First-principles data

L21 InAg2Sc; LDA+SOC; density of states within about 0.2 eV of the Fermi level 0.406 states/eV per atom; mean Fermi velocity 6.049 10⁵ m/s
monoclinic monocalcium aluminate (CaAl2O4) [P2_1/m]; SevenNet-0 (machine-learned potential) (remark: without LO-TO splitting); highest zone-center phonon frequency 694 cm-1
NaK2AlF6 [Fm-3m]; DFT-PBEsol; formation energy -3.20 eV/atom
orthorhombic Sn2CdBeSb2As2 [Fmm2]; AM05 (remark: doubtful: it includes the strain energy of another functional's geometry); formation energy -0.02 eV/atom